Computed values

Crystal  System  Method  d_Ge-I (new bond, product) [Å]  d_Ge-H (new bond, product) [Å]
Ge(111):H with one H per top Ge  etch step (*Ge)2GeI2 + HI(g) → (*Ge)GeI3 + *GeH (HI breaking the Ge-Ge back bond; once the site has reacted with 1 HI), 1.25 nm² cell  r2SCAN+rVV10  2.59  1.53